{"formula": "Ca8 In2 N4 Si1", "sg": "Ibam", "xc": "r2SCAN", "field gradient Vzz (N) [×10²¹ V/m²]": 0.50, "field gradient's asymmetry (N)": 0.50, "quadrupole coupling size (N) [MHz]": 0.246, "highest NQR line (N) [MHz]": 0.215}